Task: estimate the transition-state theory on r2SCAN+rVV10 result for one Ar atom in FSG (SiOF) with 7 at.% F (modeled as Si36F8O68) (remark: not checked against measurements; the glass is a bond-switching model; may hold only below about 10^5 Pa; uncertain by an order of magnitude or more; a real film may be far more permeable).
Answer: log10 of the permeation coefficient in mol/(m·s·Pa) (low-pressure limit, 25 °C, median of 5 cells) -25.2